| Compound | System | Theory | Remark | Result |
|---|---|---|---|---|
| clean Ru(0001) | reaction Ru(PhEt)(Et-chd) → Ru(PhEt)* + Et-chd* (Ru(PhEt)(Et-chd) = (1-ethyl-1,4-cyclohexadiene)(ethylbenzene)ruthenium) at a full inhibitor layer of ethanol (bound by EtOH → C2H5O* + ½ H2; 5.7 per nm²), less one molecule per cell,, 1.57 nm² slab cell, gas phase at 10 Pa | transition-state theory on r2SCAN+rVV10 | not checked against measurements; a by-product's leaving isn't counted; from a constrained structure, not a true saddle; the inhibitors move aside, over an unknown barrier; the product can fall back, so it assumes a further step that takes 1 s; the top may be a constrained point on the way into the layer; with estimated vibrations | common logarithm of the net per-site reaction rate in s⁻¹ at 150 °C, competition from other reactions ignored -21.8; common logarithm of the net per-site reaction rate in s⁻¹ at 250 °C, competition from other reactions ignored -20.5; common logarithm of the net per-site reaction rate in s⁻¹ at 350 °C, competition from other reactions ignored -19.5 |
| zinc-blende SiGe | F at an interstitial site (Fᵢ), ordered alloy, lowest-energy configuration along the migration path | r²SCAN | not checked against measurements | minimum principal component of the elastic dipole tensor, charge state -1, Fermi level at the valence band maximum (positive for expansion) 1.6 eV; elastic dipole tensor, middle principal component, q = -1, EF at VBM, positive if the defect expands the lattice 4.3 eV; maximum eigenvalue of the elastic dipole tensor Pij for q = -1 and EF = E_VBM (positive = expansive) 4.3 eV |
| polar orthorhombic (Pca21) ZrO2 with Y on 12.5% of the cation sites and W on 6.25% of the cation sites | stress-free, one quasi-random Zr26Y4W2O64 cell | HSE | not checked against measurements | calculated electronic band gap (counting any defect levels) 4.01 eV |
| In-Ga-O in the amorphous phase (In:Ga at. ratio 1:2) | O atom (bonded to 2 In and 1 Ga; 2.72 Å from the defect) at interstitial H (charge -1; as H on metal; nearest metals In at 1.8 Å, Ga at 2.1 Å, Ga at 3.1 Å, Ga at 3.4 Å and Ga at 3.7 Å) | HSE06 on r2SCAN geometries | such values missed their lab check; a learned potential made the glass; usually not the lowest form at this charge | nuclear quadrupole coupling constant C_Q of ¹⁷O 7.07 MHz |